Calculated properties

At the optB88-vdW//rev-vdW-DF2 level, *CH3CH2OH → *CH3CH2O + *H on PF3*-precovered Ir(111), 2.9 PF3* nm⁻² (1.03 nm² cell) (remark: the same calculation in rev-vdW-DF2 missed its lab check on clean surfaces' barriers) shows a forward barrier Ea,fwd, referenced to the adsorbed reactant of 0.73 eV, a reverse activation energy relative to the separately adsorbed products of 0.55 eV and a transition-state energy relative to that on the clean surface, both referenced to the gas phase of -0.13 eV.

At the HSE level, Na on In's site in ZnInGaO4 (space group R3m) (ordered model, neutral) shows an on-site force constant of Na along the softest direction of 3.0 eV/Å², an intermediate principal on-site spring constant k_mid of sodium of 7.9 eV/Å² and an on-site force constant of Na along the stiffest direction of 8.6 eV/Å².

According to HSE06 ΔSCF on r²SCAN geometries, the (F_O + H_i) complex in alpha-SnO (space group No. 129) (charge 0, atom: O with 4 Sn at 2.20 to 2.30 Å and 1 F at 2.80 Å, 2.6 Å from the defect) (remark: such values missed their lab check) has a ΔEB(O 1s) relative to the perfect crystal of 0.00 eV.

According to r²SCAN, a Ga atom (bonded to 4 O; to 5 O without the defect; 3.81 Å from the defect) at an O vacancy (charge +2; the missing O was bonded to 4 Ga; nearest metals Ga at 2.2 Å, Ga at 2.3 Å, Ga at 3.1 Å, Ga at 3.1 Å and Ga at 3.1 Å) in non-crystalline In-Ga oxide of metal composition In:Ga = 1:5 (remark: such values missed their lab check; a learned potential made the glass; includes a lasting rearrangement of the glass) has a ⁷¹Ga quadrupolar coupling constant C_Q of -21.3 MHz and an EFG tensor asymmetry of 0.86.